r2SCANh run on AgInSeS [I2₁2₁2₁, no. 24] finished: magnetic moment per atom = 0.00 μB per atom
r2SCAN run on ReOs₃Ir₃ [P6₃/m, no. 176] finished: magnetic moment per atom = 0.00 μB per atom
HSE06+D3 run on Y₂Te₃ [R3̄m, no. 166] finished: magnetic moment per atom = 0.00 μB per atom
r2SCAN+U run on MnWO₄ [Cmcm, no. 63] finished: magnetic moment per atom = 0.00 μB per atom